Simulation summary

crystal, symmetry, case, theory, result
Ni7Cu2, P-31m, at 12 GPa, PBEsol, density of electronic states g(E) within roughly 0.2 eV on either side of the Fermi level 1.426 states/eV per atom; spin polarisation of the electronic states near the Fermi level -71.99 %; maximum atom-resolved spin moment 0.534 Bohr magnetons
Ir3PbB, R-3m, -, LDA, density of electronic states g(E) within roughly 0.2 eV on either side of the Fermi level 0.373 states/eV per atom